First-principles data

Calculations on PbFe2ZrO6 (R32) (in the PbAl2ZrO6 lattice) with r2SCAN yield a density of states N(E) averaged over approximately E_F ± 0.2 eV of 0.355 states/eV per atom, a spin polarization P close to the Fermi level of -30.42 % and a largest atomic spin magnetic moment of 3.669 Bohr magnetons.
Calculations on Cd6S2SeTe3 (P3m1) (under uniaxial strain of +1% in the [0001] direction) with Stillinger-Weber (force field) yield an atomic volume of 29.8 Å³ per atom.
With LDA, we obtain for Al3SbAs2 (P-3m1) (P3m1 ordered phase, 33% dissimilar pairs) a density of states N(E) averaged over approximately E_F ± 0.4 eV of 0.332 states/eV per atom.
With HSE06, we obtain for Li2SnGeS4 (Cm) ((100)-plane biaxial strain: -1%) a calculated electronic band gap of 2.72 eV.
Calculations on FeZn2InN (P4/mmm) with r2SCAN (remark: not the ground state; doubtful: the cell isn't fully relaxed) yield a softest optical mode frequency at q = 0 (negative if unstable) of -56.83 1/cm.
With MACE-MPA-0 (machine-learned potential), we obtain for ThBi (Imma) an atomic volume of 30.3 Å³ per atom.
Calculations on PbHg2STe2 (Imm2) (in the PbCd2STe2 lattice) with r2SCAN yield a mean nearest-neighbor separation of 2.765 Å and an average distance from the Hg site to its 4 nearest neighbors of 2.784 Å.
With r2SCAN+D3(BJ), we obtain for RbCdCO3F (P-6m2) (remark: doubtful: it includes the strain energy of another functional's geometry) a formation energy of -1.92 eV atom⁻¹.
Measurements on unstrained MgSe (zincblende, F-43m) find a band gap of 4.0 eV. With HSE06, we obtain for zinc blende MgSe (F-43m) (strained +3.38% in shear between [001] and [110]) a calculated electronic band gap of 3.49 eV.
Calculations on Co2Pt4AuNi (P4mm) with r2SCAN yield an atomic volume of 14.1 Å³ per atom.
Calculations on U2PtC2 (I4/mmm) with MACE-MPA-0 (machine-learned potential) (remark: without LO-TO splitting) yield a maximum zone-center phonon frequency (no LO-TO splitting) of 514 1/cm.
With rVV10, we obtain for ZrTeHI (R3m) an atomic volume of 23.5 Å³ per atom.